crystal & case & functional & remark & log10 of the uptake rate on W(110) over that on Si3N4 (150 °C) & log10 of the uptake rate on W(110) over that on Si3N4 (250 °C) & log10 of the uptake rate on W(110) over that on Si3N4 (350 °C) \\
\hline
W(110) (bare) against a-Si3N4 terminated by NH2 at 4.3 per nm² and NH at 4.3 per nm² & initial uptake of Mo(CO)6 after the inhibitor butanal (100 Pa; a layer with a one-molecule gap in each cell wherever it stays), precursor pressure at the surface 10 Pa & transition-state theory on rev-vdW-DF2//r2SCAN+rVV10 (no better than guessing on published processes) & this method missed its lab check on sticking probabilities; first steps on ideal surfaces, not a film's selectivity; one patch of a glass that a learned potential made; the slab has a lower form; this approach missed its lab check on selectivity; uptake on W(110) may be too high & 13.2 & 11.5 & 10.3 \\